## amorphous In-Ga-Zn-O (In:Ga:Zn = 1:2:1), O atom (bonded to 1 In and 2 Ga; 3.76 Å from the defect) at interstitial H (charge +1; as a hydroxyl; nearest metals Ga at 2.4 Å, Ga at 2.5 Å, Zn at 2.9 Å, In at 3.1 Å and Ga at 3.2 Å)
HSE06 on r2SCAN geometries results
remark: such values missed their lab check; a learned potential made the glass
quadrupole coupling C_Q of ¹⁷O: 5.71 MHz

## α-quartz SiO2, tin–sulfur defect pair (Sn(Si)–S(O)), charge -1, spin 1/2, about C1 symmetry, nucleus: Sn with 3 O at 1.98 to 2.01 Å and 1 S at 2.49 Å, part of the defect and with the most spin
hybrid DFT (HSE06) results
remark: the isotropic part lacks core polarization
isotropic ¹¹⁹Sn hyperfine coupling a: -12912 MHz
axial ¹¹⁹Sn hyperfine coupling b (A∥ = a + 2b): -182 MHz

## SiN:H (Si-rich, amorphous, H content 13 at.%, model Si52N56H16), reaction Si-Si + HCl → Si-Cl + H-Si of one molecule with one Si-Si bond, at one 2.44 Å bond picked as typical, with the attacked Si bonded to 3 N and 1 Si, and the leaving Si to 3 N and 1 Si at angles of 90°, 114° and 119° to the bond, in the product
r2SCAN+rVV10 results
remark: the glass is a bond-switching model
Bader charge of the attacked Si: 3.02 e
Bader charge of the leaving Si: 3.00 e
Bader charge of the molecule's Cl: -0.77 e
Bader charge of the transferred H: -0.71 e

## amorphous SiO2 containing one OH for every six silicon atoms (simulated as Si36O75H6), reaction Si-O + HBr → Si-Br + H-O of one molecule with one Si-O bond, at one 1.61 Å bond picked as typical, with the attacked Si bonded to 4 O, and the leaving O to 2 Si at an angle of 156° to the bond, in the product
r2SCAN+rVV10 results
remark: the glass is a bond-switching model
Bader charge of the attacked Si: 3.14 e
Bader charge of the leaving O: -1.45 e
Bader charge of the molecule's Br: -0.66 e
Bader charge of the transferred H: 0.65 e

## pristine (-111) facet of m-ZrO2, C atom (in C3H5O2; bonded to 2 O and C) of reacted EtCOOH (split into C3H5O2 (on Zr) and H (on O)), coverage 0.75 per nm²
r2SCAN on r2SCAN+rVV10 geometries results
remark: other products may be lower
Bader charge of C (ground state): 1.61 e

## gas-phase dissociation BBr3(PMe3) → BBr2(PMe3) + Br
CCSD(T)//ωB97X-D3(BJ) results
remark: not checked against measurements
bond dissociation energy at 0 K: 3.90 eV

## the reaction SiH4* → SiH3* + H* on Si-terminated CoSi2(111) precovered with 3.4 (EtCp) per nm², 1.49 nm² cell
harmonic transition-state theory on optB88-vdW//rev-vdW-DF2 results
remark: the same calculation in rev-vdW-DF2 missed its lab check on clean surfaces' barriers; the layer has a lower arrangement that the search missed; the barrier may be too high, as the path starts above the reactants' lowest state; DFT didn't follow the whole path
log10 of the forward rate constant in s⁻¹ (200 °C): 2.8
log10 of the forward rate constant in s⁻¹ (300 °C): 4.2
log10 of the forward rate constant in s⁻¹ (400 °C): 5.1
log10 of the reaction probability per collision from the gas (300 °C, if the layer doesn't block it): -7.1

## c-BN, hydrogen–beryllium defect pair (H(i)–Be(B)), charge 0, atom: Be with 1 H at 1.40 Å and 3 N at 1.56 to 1.63 Å, part of the defect
PBEsol ΔSCF on r2SCAN geometries results
remark: such values missed their lab check, which had only other elements
core-level Be 1s binding-energy shift (relative to Be on B's site at charge -1): 2.00 eV

## amorphous In-Ga-Zn oxide (In:Ga:Zn = 1:1:2), Zn atom (neighbours O at 1.85, 1.97 and 2.10 Å; H at 1.67 Å; nearest metal In at 3.03 Å; 1.67 Å from the defect) at an O vacancy holding one H (charge +1; as H on metal; the missing O was bonded to 2 In and 2 Zn; nearest metals Zn at 1.7 Å, In at 2.2 Å, In at 2.5 Å, Zn at 2.7 Å and Ga at 3.2 Å)
DFT (r2SCAN) results
remark: not checked against measurements; a learned potential made the glass; without the cell's charged background, about 0.2 eV higher per unit of positive charge; with the core hole its sign may differ
initial-state Zn 1s binding-energy shift (relative to its element's mean in the defect-free film): 0.96 eV
initial-state Zn 1s binding-energy shift (relative to the same atom without the defect): 0.83 eV

## bare Ni(111), C atom (in C5MoO5; bonded to O and Mo, and to 3 Ni of the surface; one of 3 alike) of reacted Mo(CO)6 (split into C5MoO5 (on Ni) and CO (on Ni)), coverage 1.20 per nm²
r2SCAN ΔSCF on r2SCAN+rVV10 geometries results
remark: not checked against measurements; other products may be lower
core-level C 1s binding-energy shift (relative to C bonded to O and Mo in gaseous hexacarbonylmolybdenum, after adding the adsorbate-free surface's work function): -3.24 eV
initial-state part of the C 1s shift (relative to C bonded to O and Mo in gaseous hexacarbonylmolybdenum, after adding the adsorbate-free surface's work function): -0.05 eV
final-state (screening) part of the C 1s shift (relative to C bonded to O and Mo in gaseous hexacarbonylmolybdenum, after adding the adsorbate-free surface's work function): -3.19 eV

## the reaction AlH(CH3)2* → Al(CH3)2* + H* on Al/Ni-terminated NiAl(110) precovered with 22.4 Ni per nm², 0.94 nm² cell
harmonic transition-state theory on optB88-vdW//rev-vdW-DF2 results
remark: the same calculation in rev-vdW-DF2 missed its lab check on clean surfaces' barriers; an adsorbed state may be short-lived
log10 of the backward rate constant in s⁻¹ (300 °C, per site at unit coverages): 9.6

## zinc-blende InP (F-43m, no. 216), oxygen–oxygen defect pair (O(P)–O(P)), charge +2, C2v symmetry, local vibrational mode: the 5th highest of 6, shared by the defect's O and O, in a phonon gap
DFT (r2SCAN) results
remark: its lab check passed, but had no case like this; the structure may be metastable in r2SCAN
harmonic wavenumber: 238 cm-1
harmonic wavenumber (¹⁸O in place of ¹⁶O at both of the defect's O): 227 cm-1